Simulation summary

Formula & Space group & Case & Theory & Remark & Smallest-magnitude principal value of the ⁶⁹Ga hyperfine tensor [MHz] & ⁶⁹Ga principal hyperfine coupling constant (second largest in magnitude) [MHz] & Principal value of A(⁶⁹Ga) with the greatest magnitude [MHz] \\
\hline
β-Ga2O3 & C2/m & Li on Ga's site next to interstitial H, charge +1, spin 1, on the Ga site with 4 O at a mean 1.84 Å, about Cs symmetry, nucleus: Ga with 4 O at 1.82 to 1.85 Å, 3.25 Å from the atom with the most spin & hybrid DFT (HSE06) & the isotropic part lacks core polarization & -20.0 & -21.2 & -21.4 \\
wurtzite gallium mononitride & - & Re substitutional on Ga, charge +3, spin 1/2, about Cs symmetry, nucleus: Ga with 4 N at 1.91 to 2.09 Å, 3.29 Å from the atom with the most spin & hybrid DFT (HSE06) & the isotropic part lacks core polarization & 5.24 & 6.20 & 7.24 \\